Simulation summary

We ran DFT-r2SCAN on ZnWN$_{2}$ (space group P6$_{3}$/mmc, #194) and found that its G is 126 GPa and its E is 330 GPa.
We ran DFT-r2SCAN on Y$_{4}$InN$_{3}$ (space group P6$_{3}$/mmc, #194) and found that its G is 79 GPa and its E is 194 GPa.
When phenacite-type lithium molybdate is calculated with DFT-r2SCAN, the G is 18 GPa and the E is 48 GPa.
When Ag$_{8}$Hg$_{3}$MnGe$_{4}$O$_{16}$ (space group Imm2, #44) is calculated with DFT-r2SCAN, the G is 12 GPa and the E is 35 GPa.
When SrLaPt$_{2}$P$_{2}$ (space group P$\bar{6}$m2, #187) is calculated with DFT-r2SCAN, the G is 46 GPa and the E is 121 GPa.
When CuZn2GaS4 (space group I-42m) is calculated with DFT-r2SCAN, the G is 37 GPa and the E is 97 GPa.
When HfNb3N6 (space group P21/m) is calculated with DFT-r2SCAN, the G is 129 GPa and the E is 335 GPa.
When K$_{5}$AgO$_{2}$Se (space group P4/mmm, #123) is calculated with r2SCAN+rVV10, the G is 12 GPa and the E is 32 GPa.
We ran DFT-r2SCAN on Ag$_{8}$Hg$_{3}$PtGe$_{4}$Te$_{8}$S$_{8}$ (space group C2, #5) and found that its G is 15 GPa and its E is 41 GPa.
We ran DFT (LDA) on Ti$_{3}$N (space group R$\bar{3}$c, #167) and found that its G is 86 GPa and its E is 222 GPa.
When Na$_{24}$Er$_{7}$GaBr$_{48}$ (space group P$\bar{1}$, #2) is calculated with r2SCAN+rVV10, the G is 11 GPa and the E is 27 GPa.
We ran r2SCAN+U on rhodonite (manganese metasilicate) and found that its G is 45 GPa and its E is 118 GPa.
We ran DFT-PBEsol on Pt$_{3}$SnBi$_{5}$ (space group P31m, #157) and found that its G is 24 GPa and its E is 64 GPa.
We ran DFT-r2SCAN on Mn$_{3}$Pt$_{7}$ (space group Cmmm, #65) and found that its G is 88 GPa and its E is 232 GPa.
When Ag2ZnSiSeS3 (space group Cm) is calculated with r2SCAN+rVV10, the G is 20 GPa and the E is 54 GPa.
We ran DFT-r2SCAN on RbCO2N5 (space group Cc) and found that its G is 8 GPa and its E is 20 GPa.
When AgNi$_{7}$Ta$_{16}$O$_{48}$ (space group P$\bar{1}$, #2) is calculated with r2SCAN+U, the G is 91 GPa and the E is 238 GPa.
We ran r2SCAN+rVV10 on CuIn$_{24}$As$_{7}$Te$_{24}$ (space group P1, #1) and found that its G is 16 GPa and its E is 41 GPa.
We ran DFT-r2SCAN on MgH2 (space group Pbca) and found that its G is 38 GPa and its E is 93 GPa.
When KLi3Al4Se6 (space group C2/m) is calculated with r2SCAN+rVV10, the G is 21 GPa and the E is 52 GPa.
We ran DFT-r2SCAN on V3Mn4Al (space group Pmmm) and found that its G is 84 GPa and its E is 196 GPa.
We ran DFT-r2SCAN on VCuAl$_{2}$ (space group P4/mmm, #123) and found that its G is 70 GPa and its E is 176 GPa.
We ran DFT-r2SCAN on Hf2Zr2Al3 (space group P6/mmm) and found that its G is 96 GPa and its E is 227 GPa.
When Na$_{3}$Ba$_{9}$Rh$_{2}$ (space group P$\bar{3}$m1, #164) is calculated with DFT-r2SCAN, the G is 6 GPa and the E is 15 GPa.